Task: estimate the LAK result for diamond cubic silicon.
Answer: volumetric mass density 2.28 g/cm³ and decomposition energy (negative if stable) 0 meV atom⁻¹
As measured, it has a density of 2328 kg/m³ (diamond, 298 K).

Q: What does r2SCAN meta-GGA give for TlTaF<sub>6</sub> in R-3, #148?
A: The volumetric mass density is 6.37 g/cm³, the decomposition energy (negative if stable) is -50 meV atom⁻¹ and the cohesive energy of the solid is 5.12 eV per atom.